First-principles data

Calculations on a (11-1)-oriented Ga2Cu2Se3S surface (C2, #5) (top layer Cu, then GaSe2, from the bulk band edges) with r²SCAN yield an ionization potential of 5.1 eV.
With r²SCAN, we obtain for the (010) surface of Sr3O2(AsO4) (Cmc21) (ending in 2 O over O, As and 2 Sr, from the bulk band edges) an ionization potential of 5.9 eV.